Simulation summary

Hf2N5Zr3 in Immm | PET-OMat-S (machine-learned potential) (remark: without LO-TO splitting) | highest zone-center phonon: 502 cm⁻¹
Al4As2InP3 in R3m | PET-OMat-S (machine-learned potential) (remark: without LO-TO splitting) | highest zone-center phonon: 444 cm⁻¹
Hf2MgO5 in Cmcm | MACE-MPA-0 (machine-learned potential) (remark: without LO-TO splitting) | highest zone-center phonon: 682 cm⁻¹
Al3As2Sb in Imm2 | PBEsol (remark: without LO-TO splitting) | highest zone-center phonon: 351 cm⁻¹
Fe5Mn in C2/m | MEAM (force field) (remark: without LO-TO splitting) | highest zone-center phonon: 279 cm⁻¹
FeGe2Mo in P21 | PET-OMat-S (machine-learned potential) (remark: without LO-TO splitting) | highest zone-center phonon: 296 cm⁻¹
Mn2Fe3 in Fmmm | PET-OMat-S (machine-learned potential) (remark: without LO-TO splitting) | highest zone-center phonon: 295 cm⁻¹
CHf2NZr in R3m | PBEsol (remark: without LO-TO splitting) | highest zone-center phonon: 591 cm⁻¹
AlAsGaSb in P3m1 | PBE (remark: without LO-TO splitting) | highest zone-center phonon: 346 cm⁻¹
Ge2SeSnTe2 in P3m1 | PET-MAD-S 1.6 (machine-learned potential) (remark: without LO-TO splitting) | highest zone-center phonon: 184 cm⁻¹
Cd2S4TeZn3 in R3m | PET-OMat-S (machine-learned potential) (remark: without LO-TO splitting) | highest zone-center phonon: 317 cm⁻¹
MoSeTe in R3m | SevenNet-0+D3(BJ) (machine-learned potential) (remark: without LO-TO splitting) | highest zone-center phonon: 284 cm⁻¹
AgCu2Pt in Pmm2 | PET-MAD-S 1.6 (machine-learned potential) (remark: without LO-TO splitting) | highest zone-center phonon: 203 cm⁻¹
Al2As2Ga3Sb3 in R3m | PET-MAD-S 1.6 (machine-learned potential) (remark: without LO-TO splitting) | highest zone-center phonon: 362 cm⁻¹
CuInSSe in Cc | PET-OMat-S (machine-learned potential) (remark: without LO-TO splitting) | highest zone-center phonon: 285 cm⁻¹
MnCoSeTe in P3m1 | MACE-MPA-0 (machine-learned potential) (remark: without LO-TO splitting) | highest zone-center phonon: 174 cm⁻¹
Si9C in R3m | PET-MAD-S 1.6 (machine-learned potential) (remark: without LO-TO splitting) | highest zone-center phonon: 755 cm⁻¹
HfN2Ti in Pmmn | SevenNet-0 (machine-learned potential) (remark: without LO-TO splitting) | highest zone-center phonon: 529 cm⁻¹
LiMgPdHg in F-43m | PET-OMat-S (machine-learned potential) (remark: without LO-TO splitting) | highest zone-center phonon: 322 cm⁻¹
SSeTe2Zn4 in P3m1 | Stillinger-Weber (force field) (remark: without LO-TO splitting) | highest zone-center phonon: 414 cm⁻¹
CHf2N2Zr in I4/mmm | MACE-MPA-0 (machine-learned potential) (remark: without LO-TO splitting) | highest zone-center phonon: 484 cm⁻¹
HfMoP2 in Imm2 | PET-MAD-S 1.6 (machine-learned potential) (remark: without LO-TO splitting) | highest zone-center phonon: 372 cm⁻¹
Pb2S2SeSn in P3m1 | SevenNet-0 (machine-learned potential) (remark: without LO-TO splitting) | highest zone-center phonon: 217 cm⁻¹
Fe2NiPt in Pmmm | EAM (force field) (remark: without LO-TO splitting) | highest zone-center phonon: 280 cm⁻¹
GaInSSe in R3m | PBE+D3(BJ) (remark: without LO-TO splitting) | highest zone-center phonon: 294 cm⁻¹
BaPbSn2S4 in C2/m | PBEsol (remark: without LO-TO splitting) | highest zone-center phonon: 229 cm⁻¹
NiPd in C2/m | MACE-MPA-0 (machine-learned potential) (remark: without LO-TO splitting) | highest zone-center phonon: 241 cm⁻¹
Pd2GeSi in Pmc21 | MACE-MPA-0 (machine-learned potential) (remark: without LO-TO splitting) | highest zone-center phonon: 298 cm⁻¹
GePdPtSi in Pmc21 | MACE-MPA-0 (machine-learned potential) (remark: without LO-TO splitting) | highest zone-center phonon: 322 cm⁻¹
C2MnNb in P63/mmc | MACE-MPA-0 (machine-learned potential) (remark: without LO-TO splitting) | highest zone-center phonon: 497 cm⁻¹
AsBrCd2 in P3m1 | MACE-MPA-0 (machine-learned potential) (remark: without LO-TO splitting) | highest zone-center phonon: 138 cm⁻¹
GaNi2Sb in Pmn21 | PET-OMat-S (machine-learned potential) (remark: without LO-TO splitting) | highest zone-center phonon: 234 cm⁻¹